r²SCAN+rVV10 predicts that adsorption structure of SiH4 on bare, non-hydroxylated α-Al2O3(0001) (adsorbed without dissociation, 0.73/nm²) (remark: at best metastable, as a reacted form is lower in r2SCAN+rVV10) has a shortest bond from adsorbate H to surface Al of 1.88 Å and a largest change in Si-H bond length on adsorption of 0.042 Å.